Bi₂K₂Pb (space group Ibam) by optB86b-vdW -> N(E) within ~0.4 eV of EF 0.580 states/eV per atom